Simulation summary

Task: estimate the r²SCAN result for ScInTe3(11-20) surface (R3m, No. 160).
Answer: surface energy 0.45 J/m²

Q: What does r²SCAN give for ZnGaAlS4(103) surface (I-4, No. 82)?
A: The surface energy is 0.71 J/m².

Q: What does r²SCAN give for a (114)-oriented surface of BiAsO4 (bismuth arsenate) (I41/a, No. 88)?
A: The surface energy is 0.64 J/m².

Task: estimate the r²SCAN result for the (100) surface of Y3Ag (Pnma).
Answer: surface energy 1.09 J/m²